Computed values

Crystal & System & Functional & Remark & Result \\
\hline
bare W(110) slab & HfCl4 adsorbed on a full inhibitor layer of (tert-butyl)(dimethylamino)dimethylsilane (bound by SiMe2(tBu)(NMe2) → SiC8H20N* + ½ H2; 2.0 per nm²), 1.48 nm² cell & transition-state theory on rev-vdW-DF2//r2SCAN+rVV10 & not checked against measurements; it binds more strongly between the inhibitors; rates may be too high at low temperature; with estimated vibrations & log10 of the molecular desorption rate constant in s⁻¹ at 150 °C 12.5 \\
amorphous SiO2 with 4.1 OH per nm² & bis(N,N'-diisopropylacetamidinato)cobalt adsorbed on a full inhibitor layer of (dimethylamino)trimethylsilane (bound by SiMe3(NMe2) + H* → SiC3H9* + C2H7N; 2.8 per nm²), 1.45 nm² cell & transition-state theory on rev-vdW-DF2//r2SCAN+rVV10 & not checked against measurements; one patch of a glass that a learned potential made; the slab has a lower form; with estimated vibrations & log10 of the molecular desorption rate constant in s⁻¹ at 150 °C 12.6 \\
bare Ru(0001) slab & H2 adsorbed on a full inhibitor layer of 1-hexyne (bound by BuCCH → C6H9* + ½ H2; 6.3 per nm²), 1.57 nm² cell & transition-state theory on optB88-vdW//r2SCAN+rVV10 & r2SCAN+rVV10 missed its lab check on layers' densities and losses & log10 of the molecular desorption rate constant in s⁻¹ at 150 °C 11.9; log10 of the molecular desorption rate constant in s⁻¹ at 250 °C 11.8; log10 of the molecular desorption rate constant in s⁻¹ at 350 °C 11.8; log10 of the molecular desorption rate constant in s⁻¹ at 450 °C 11.7 \\
bare Cu(111) slab & HfCl4 adsorbed on a full inhibitor layer of CF3C2H4SH (bound by CF3C2H4SH → C3H4SF3* + ½ H2; 6.1 per nm²), less one molecule per cell,, 1.48 nm² cell & transition-state theory on optB88-vdW//r2SCAN+rVV10 & not checked against measurements; the reference layer relaxed to a lower form; with estimated vibrations & log10 of the molecular desorption rate constant in s⁻¹ at 150 °C 11.1; log10 of the molecular desorption rate constant in s⁻¹ at 250 °C 12.1; log10 of the molecular desorption rate constant in s⁻¹ at 350 °C 12.8 \\
bare TiN(100) surface & diethylzinc adsorbed on a full inhibitor layer of butanethiol (bound by BuSH → C4H9S* + ½ H2; 5.6 per nm²), 1.78 nm² cell & transition-state theory on optB88-vdW//r2SCAN+rVV10 & not checked against measurements; its electronic state is in doubt; the reference layer relaxed to a lower form; with estimated vibrations & log10 of the molecular desorption rate constant in s⁻¹ at 150 °C 12.6 \\
wurtzite-type CoO(0001) surface with a bridging OH coverage of 5.7 nm⁻² (model of the native oxide of Co) & tetrakis(dimethylamido)hafnium adsorbed on a full inhibitor layer of ethanol (bound by EtOH + OH* → C2H5O* + H2O; 5.7 per nm²), less one molecule per cell,, 1.40 nm² cell & transition-state theory on optB88-vdW//r2SCAN+rVV10 & not checked against measurements; this method nearly closes the oxide's gap; with estimated vibrations & log10 of the molecular desorption rate constant in s⁻¹ at 150 °C 10.2; log10 of the molecular desorption rate constant in s⁻¹ at 250 °C 12.0; log10 of the molecular desorption rate constant in s⁻¹ at 350 °C 13.1 \\
amorphous HfO2 with 6.7 OH per nm² & HfCl4 adsorbed on a full inhibitor layer of pinacolborane (bound by HBpin + H* → BC6H12O2* + H2; 3.3 per nm²), 1.19 nm² cell & transition-state theory on HSE06-D3(BJ)//r2SCAN+rVV10 & not checked against measurements; one patch of a glass that a learned potential made; with estimated vibrations & log10 of the molecular desorption rate constant in s⁻¹ at 150 °C 11.6; log10 of the molecular desorption rate constant in s⁻¹ at 250 °C 12.6 \\
amorphous Si$_3$N$_4$ surface with 4.3 NH$_2$ nm⁻² and 4.3 NH nm⁻² & tetrakis(dimethylamido)hafnium adsorbed on a full inhibitor layer of benzoic acid (bound by PhCOOH + NH2* → C7H5O2* + NH3; 4.3 per nm²), less one molecule per cell,, 1.16 nm² cell & transition-state theory on HSE06-D3(BJ)//r2SCAN+rVV10 & not checked against measurements; one patch of a glass that a learned potential made; the slab has a lower form; with estimated vibrations & log10 of the molecular desorption rate constant in s⁻¹ at 150 °C 10.6; log10 of the molecular desorption rate constant in s⁻¹ at 250 °C 12.2 \\
amorphous MoO$_3$ with 4.1 OH/nm² (model of the native oxide on Mo) & MoO2Cl2 adsorbed on a full inhibitor layer of bis(dimethylamino)dimethylsilane (bound by SiMe2(NMe2)2 + H* → SiC4H12N* + C2H7N; 2.0 per nm²), less one molecule per cell,, 1.46 nm² cell & transition-state theory on rev-vdW-DF2//r2SCAN+rVV10 & not checked against measurements; one patch of a glass that a learned potential made; with estimated vibrations & log10 of the molecular desorption rate constant in s⁻¹ at 250 °C 12.3 \\
amorphous Al$_2$O$_3$ (7.2 OH per nm²) after chemisorption of Mo(PhEt)2 as O-Mo(PhEt)(PhEt·H)* at O-H* sites, with no ligand released & H2 adsorbed, 2.22 nm² cell & transition-state theory on rev-vdW-DF2//r2SCAN+rVV10 & not checked against measurements; one patch of a glass that a learned potential made; the slab has a lower form & log10 of the molecular desorption rate constant in s⁻¹ at 150 °C 12.8; log10 of the molecular desorption rate constant in s⁻¹ at 250 °C 12.7; log10 of the molecular desorption rate constant in s⁻¹ at 350 °C 12.7; log10 of the molecular desorption rate constant in s⁻¹ at 450 °C 12.6 \\
H-capped germanium (100)-(2×1) surface, one H on each atom of the dimers & B2H6 adsorbed, 1.28 nm² cell & transition-state theory on HSE06-D3(BJ)//r2SCAN+rVV10 & not checked against measurements & log10 of the molecular desorption rate constant in s⁻¹ at 150 °C 12.3; log10 of the molecular desorption rate constant in s⁻¹ at 250 °C 12.7; log10 of the molecular desorption rate constant in s⁻¹ at 350 °C 13.0; log10 of the molecular desorption rate constant in s⁻¹ at 450 °C 13.1 \\
non-crystalline Ta$_2$O$_5$ with 4.7 surface OH groups per square nanometer & tricarbonyl(trimethylenemethane)ruthenium adsorbed on a full inhibitor layer of butylphosphonic acid (bound by BuPO3H2 + OH* → PC4H10O3* + H2O; 4.7 per nm²), 1.27 nm² cell & transition-state theory on ωB97M-V//r2SCAN+rVV10 & not checked against measurements; one patch of a glass that a learned potential made; the slab has a lower form; with estimated vibrations & log10 of the molecular desorption rate constant in s⁻¹ at 150 °C 11.4; log10 of the molecular desorption rate constant in s⁻¹ at 250 °C 12.6 \\
Si(110) slab with one H adsorbed on each Si atom of the top layer & tricarbonyl(2,3-dimethylbutadiene)ruthenium adsorbed, 1.25 nm² cell & transition-state theory on optB88-vdW//r2SCAN+rVV10 & not checked against measurements & log10 of the molecular desorption rate constant in s⁻¹ at 150 °C 11.5; log10 of the molecular desorption rate constant in s⁻¹ at 250 °C 12.7 \\
AlN(0001) with 0.75 ML NH$_2$ and 0.25 ML NH$_3$ on the surface Al atoms, after the reaction N-H* + MoOF$_4$ → N-MoOF$_3$* + HF & H2 adsorbed, 1.00 nm² cell & transition-state theory on rev-vdW-DF2//r2SCAN+rVV10 & not checked against measurements; the polar slab has an unscreened field; the precursor's own reaction is doubtful; the reference surface relaxed to a lower form & log10 of the molecular desorption rate constant in s⁻¹ at 450 °C 13.1 \\
fully H-covered 4H-SiC(0001) with one adatom on each top Si site & tricarbonyl(2,3-dimethylbutadiene)ruthenium adsorbed, 0.98 nm² cell & transition-state theory on optB88-vdW//r2SCAN+rVV10 & not checked against measurements; on the hexagonally stacked one of this polytype's two terraces & log10 of the molecular desorption rate constant in s⁻¹ at 150 °C 11.6; log10 of the molecular desorption rate constant in s⁻¹ at 250 °C 12.8 \\